Crystal & Case & Theory & Remark & Shift of the vacuum level by the adsorbate (relative to the adsorbate-free surface) [eV] \\
\hline
a-SiO₂ with OH coverage of 4.1 nm⁻² & adsorbed product of the step OH* + EtSH → SEt* + H2O, surface concentration Γ = 0.69 nm⁻² & r2SCAN on r2SCAN+rVV10 geometries & one small patch, and a learned potential made the glass; the surface is metastable, as it has a lower form; the product may have lower forms & -0.08 \\
Si(100)-(2×1):H with H–Si–Si–H dimers & adsorbed product of the step Si-H* + GaMe3 → Si-GaMe2* + CH4, surface concentration Γ = 0.85 nm⁻² & r2SCAN on r2SCAN+rVV10 geometries & the product may have lower forms & -0.25 \\
a-HfO₂ with OH coverage of 6.7 nm⁻² & intact adsorbed GaMe3, surface concentration Γ = 0.84 nm⁻² & r2SCAN on r2SCAN+rVV10 geometries & one small patch, and a learned potential made the glass & 0.59 \\
clean α-Al₂O₃(0001) & reacted AlHMe2 (split into CH3Al (on O), H (on Al) and CH3 (on Al)), surface concentration Γ = 0.73 nm⁻² & r2SCAN on r2SCAN+rVV10 geometries & other products may be lower & 0.81 \\
clean MgO(100) & adsorbed product of the step SiMe3(NMe2) → SiMe3* + NMe2*, surface concentration Γ = 0.71 nm⁻² & r2SCAN on r2SCAN+rVV10 geometries & the product may have lower forms & 0.41 \\
bare β-Si3N4(0001) & intact adsorbed SiMe3(NMe2), coverage 0.67 per nm² & r2SCAN on r2SCAN+rVV10 geometries & the surface is metastable, as it has a lower form; at best metastable, as a reacted form is lower & -1.18 \\
NH₂/NH₃-terminated AlN(0001) (3:1, one adsorbate on each top Al atom) & intact adsorbed AlCl3, surface concentration Γ = 1.00 nm⁻² & r2SCAN on r2SCAN+rVV10 geometries & the slab has an unscreened polarization field & 2.76 \\
adsorbate-free Ge(100) with buckled Ge-Ge dimers in a p(2×2) arrangement & adsorbed product of the step MoO2Cl2 → MoO2Cl* + Cl*, surface concentration Γ = 0.78 nm⁻² & r2SCAN on r2SCAN+rVV10 geometries & the product may have lower forms & 0.51 \\
hydroxylated wurtzite ZnO(0001), with 5.6 bridging OH per nm² & intact adsorbed MeOH, coverage 0.92 per nm² & r2SCAN on r2SCAN+rVV10 geometries & the slab has an unscreened polarization field; a bond of the surface opens & 0.47 \\
bare monoclinic ZrO2(-111) & reacted SiH4 (split into SiH3 (on O) and H (on Zr)), coverage 0.75 per nm² & r2SCAN on r2SCAN+rVV10 geometries & other products may be lower & 0.33 \\
hydroxylated anatase TiO2(001), with 4.7 terminal OH per nm² & reacted BuNH2 (turned into C4H12N (with H from the slab, with no bond to the surface)), coverage 0.78 per nm² & r2SCAN on r2SCAN+rVV10 geometries & the real surface's full reconstruction is left out; other products may be lower & -1.13 \\
amorphous InGaZnO4 with 6.9 OH per nm² & intact adsorbed WF6, coverage 0.86 per nm² & r2SCAN on r2SCAN+rVV10 geometries & one small patch, and a learned potential made the glass; the surface is metastable, as it has a lower form; a bond of the surface opens & 1.14 \\
clean GaAs(110) & intact adsorbed MoO2Cl2, surface concentration Γ = 0.74 nm⁻² & r2SCAN on r2SCAN+rVV10 geometries & - & 0.39 \\